Compound	Symmetry	Case	Theory	Remark	Result
Pd3Eu(111)	Pm-3m, cubic	4.7 Å film	PBEsol	-	mean nearest-neighbour distance 2.756 Å; slab thickness d between the centres of the outermost atoms 3.089 Å; closest atom–atom distance 2.694 Å
Sr4Zn2Sb3P	Cm	-	AM05	doubtful: it includes the strain energy of another functional's geometry	mixing enthalpy with respect to Ibam Sr2ZnSb2 and Ibam Sr2ZnP2 18.76 meV/atom
CoNi3	R-3m	(11-20) surface, 6.1 Å film	r2SCAN	-	total magnetic moment per atom 1.08 μB per atom
AlTa2C MAX phase	P63/mmc, hexagonal	Ag atom occupying a Ta lattice site, 1 in 16	vdW-DF-cx	-	N(E) within ~0.4 eV of EF 0.332 states/eV per atom
ordered MgIn4.5Ga0.5	P4/mmm, tetragonal	Sn atom occupying an In lattice site (site 1 of 4), 11.1% Sn	OFR2	-	N(E) within ~0.4 eV of EF 0.499 states/eV per atom
Cu8Se(100)	I4/mmm, tetragonal	7.8 Å film	r2SCAN	doubtful	N(E) within ~0.2 eV of EF 0.292 states/eV per atom
CrMo4W4	Fmmm, orthorhombic	-	MACE-MPA-0 (machine-learned potential)	-	V/N 15.5 Å³ per atom
NbI3Br	C2/m	-	HSE06+D3	-	V/N 35.8 Å³ per atom
B2 PdCu	Pm-3m	Ni substituting for Pd, 1 in 16	r2SCAN	-	N(E) within ~0.4 eV of EF 0.909 states/eV per atom; spin polarisation near the Fermi level -12.84 %; total spin magnetic moment of the cell 0.977 μ_B; highest spin magnetic moment among all atomic sites 0.708 μ_B
ZnHgCdS3	P21, monoclinic	Ag atom occupying a Hg lattice site, 1 in 6	r2SCAN+SOC	doubtful: it includes the strain energy of another functional's geometry	substitutional energy 1.05 eV
Al3AgLa3Ge2	P-62m, hexagonal	-	SevenNet-0 (machine-learned potential)	without LO-TO splitting	highest Γ-point phonon frequency 220 cm-1
InAlGe2O7	Imma, orthorhombic	-	PBEsol	doubtful: the cell and its end members may not have kept one structure	mixing enthalpy with respect to Fd-3m In2Ge2O7 and Fd-3m Al2Ge2O7 -4.531 meV/atom
Fe4YGe2(100)	P42/mnm, tetragonal	3.6 Å film	PBEsol	-	mean nearest-neighbour distance 2.301 Å; slab thickness d between the centres of the outermost atoms 2.985 Å; closest atom–atom distance 2.140 Å
CaZrO3	R3c	(11-20) surface, 8.4 Å film	HSE06	-	CBM depth below vacuum 1.78 eV
GaNiFeMn(110)	F-43m, cubic	4.0 Å film	PBEsol	-	N(E) within ~0.2 eV of EF 1.287 states/eV per atom; spin polarisation near the Fermi level -60.80 %; highest spin magnetic moment among all atomic sites 3.615 μ_B
GaAl4NAs4	Cm	-	r2SCAN	-	cell parameter a 12.71 Å; b-axis length 3.828 Å; c 9.398 Å; lattice parameter β (conventional cell) 120.3 degrees